Compound, Symmetry, System, Functional, Remark, Result, experiment
(11-20) trigonal Ga3PAs2 surface, P3m1, 7.9-Å-thick slab, DFT (LDA), -, electron affinity χ 4.16 eV, -
(11-20) trigonal NiTeSe surface, P3m1, 3.7-Å-thick slab, DFT (LDA), doubtful: the gap is so narrow that the bands may be crossed or inverted, calculated energy band gap 0.08 eV, -
tetragonal PbZrS2F2, P4mm, "2D sheet, 3 monolayers", PBE+D3(BJ), doubtful, work function Φ 6.73 eV, -
(100) orthorhombic CoAuGeSi surface, Pmn2_1, 5.4-Å-thick slab, RPBE, doubtful: it includes the strain energy of another functional's geometry, surface energy 1.12 J m-2, -
germanium phosphide, -, "Si_{Ge} defect (site 3 of 3) in a sheet, 1/18 substitution", HSE06+D3(BJ), -, electron affinity χ 3.58 eV, -
(010) monoclinic GeSi4C surface, Cm, 3.6-Å-thick slab, DFT-PBEsol, -, ionization potential (IP) 5.12 eV, -
GaSb, I-4m2, "(100) surface, 8.3 Å film", DFT-PBE, -, calculated energy band gap 0.00 eV, "bulk GaSb (phase not stated): band gap 0.7 eV (direct, Γ15v-Γ1c transition)"
monoclinic Ga4Al2Sb3As3, Cm, -, PET-OMAD-S+D3(BJ) (machine-learned potential), -, atomic volume 24.9 Å³ per atom, -